Si: the Si(001) surface with 1 Cl, 1 F and 2 H added, structure 48c0c8 by PBEsol => energy from the start 0.03 eV
F6 Mg1 Pb1 in R-3, (01-15) face by the study of adsorption in HSE06+D4 (starting from r2SCAN's structures) => adsorption energy of CO by HSE06+D4 -0.60 eV
Cr2 Ge2 Ru3 Tc1 in Pmmm by DFT (PBEsol) => magnetic moment 0.16 μB per atom
PrBS3 in Pna21 by r2SCAN meta-GGA => shear modulus 26 GPa, Young's modulus 67 GPa
Ba1 Co1 Ge1 Li1 in P2_1/m, (001) face, spin-restricted by DFT (PBE) => work function 1.82 eV
Ba1 P1 Pt1 in P-6m2, (11-21) face by r2SCAN meta-GGA => surface energy 0.72 J/m²
beta-BiTaO4 by r2SCAN meta-GGA (remark: no self-trapped carrier was found) => electron self-trapping energy 0.00 eV
Ac1 F1 O1 in R-3m, (0001) face by r2SCAN+D4 => ionization energy 5.48 eV
delta-CsSnI3 by r2SCAN+rVV10 => calculated band gap 2.30 eV
Br1 Cu1 O2 Sr2 in R-3m by r2SCAN+rVV10 => magnetic moment 0.00 μB per atom
Br|Ge2|H at −2.2% strain with 15×10¹² electrons per cm² by r2SCAN meta-GGA => Stark shift of the gap 26 meV
La2 Mg1 Te4 in Fd-3m by HSE06 hybrid DFT => calculated band gap 1.29 eV